compound  case  functional  remark  electric quadrupole coupling constant C_Q of the O-17 nucleus [MHz]
amorphous InGaZnO4  O atom (bonded to 2 In and 2 Zn at 2.06 to 2.31 Å), defect-free, quenched sample 8  HSE06 on r²SCAN geometries  such values missed their lab check; a learned potential made the glass  4.00